PET-OMat-S (machine-learned potential) gives the Al_Co[0] defect in rhombohedral AlCo [R-3m] (32-atom cell, Co-rich) a formation energy of 0.82 eV.
BLYP gives a (1 1 0) slab of InSb (7.0 Å film) an electron affinity of 3.98 eV. When the (110) surface of InSb (F-43m) is measured, the electron affinity is 4.59 eV (single crystal, (110) face, photoelectric threshold minus gap).
GGA-PBE gives a (1 0 0) slab of tetragonal Ni2CaSi2 [I4/mmm] (8.0 Å film) a density of states within about 0.2 eV of the Fermi level of 0.587 states/eV per atom.
GGA-PBE gives Sb substituting for Cd in MgCd2Zn3O6 [C2] (25% Sb) (remark: doubtful) a lattice constant a of 10.77 Å.